sphalerite (zinc sulphide), (Na_Zn + Hᵢ) complex, charge 0, C3v symmetry, local vibrational mode: the 5th highest of 8, 2-fold degenerate, in a phonon gap / r2SCAN meta-GGA (remark: its lab check passed, but had no case like this) / harmonic wavenumber 265 cm-1
Si (001) (2×1 phase, H-capped elsewhere), band of the Ge-N stretch of NH2 bonded to Ge (mixed with the wag of NH2 bonded to Ge; the higher in wavenumber of 2 such; one mode per cell) at the reacting site after the step NH3(g) → NH2* + H* (at the two atoms of one dimer (bare Ge and bare Ge)), 2.4 nm² cell / r²SCAN+rVV10 (remark: the product may have lower forms) / harmonic wavenumber 669 cm-1 / harmonic wavenumber with D in place of H 601 cm-1
alpha-aluminum oxide, (Hf_Al + Hᵢ) complex, charge -1, C1 but nearly C3 symmetry, local vibrational mode: the highest of 3, mainly a stretch of Hf-H / r2SCAN meta-GGA / harmonic wavenumber 2365 cm-1 / harmonic wavenumber (D in place of the defect's H) 1682 cm-1
HfSiO4 (I41/amd), P on Si's site next to interstitial H, charge -2, C1 symmetry, local vibrational mode: the 2nd highest of 2, a bend or wag of H across its bonds to Si and Si / PBEsol at r²SCAN's lattice (remark: the structure may be metastable in r2SCAN) / harmonic wavenumber 1298 cm-1
β-Si₃N₄(0001) functionalized with NH₂ at 6.0/nm² and NH at 6.0/nm², band of the twist of NH2 bonded to two Si (mixed with the Mo-N stretch of N bonded to Mo and Si; one mode per cell) at the reacting site after the step N-H* + MoCl5 → N-MoCl4* + HCl, 1.5 nm² cell / rev-vdW-DF2 (remark: such values missed their lab check in r2SCAN+rVV10; the product may have lower forms) / harmonic wavenumber 1109 cm-1
alpha-quartz silicon dioxide, (C_Si + Oᵢ) complex, charge 0, C1 symmetry, local vibrational mode: the 2nd highest of 5, in a phonon gap / PBEsol at r²SCAN's lattice (remark: its lab check passed, but had no case like this) / harmonic wavenumber 1010 cm-1
(-111) facet of monoclinic HfO₂ hydroxylated to 2.3 terminal and 2.3 bridging OH sites per nm², band of the bend of OH bonded to two Hf (the lower in wavenumber of 2 such; 2 modes per cell) at the reacting site before the step O-H* + WF6 → O-WF5* + HF, 1.3 nm² cell / rev-vdW-DF2 (remark: such values missed their lab check in r2SCAN+rVV10) / harmonic wavenumber (intensity-weighted mean) 939 cm-1
(0001) surface of AlN with three quarters of the outermost aluminum atoms bonded to NH₂ and the remainder to NH₃, band of the Al-N stretch of NH2 bonded to Al (mixed with the motion of the slab's own bonds; the higher in wavenumber of 2 such; one mode per cell), 1.0 nm² cell / r²SCAN+rVV10 (remark: the slab has an unscreened polarization field; less sure, as it couples to atoms that were held) / harmonic wavenumber 738 cm-1 / harmonic wavenumber with D in place of H 722 cm-1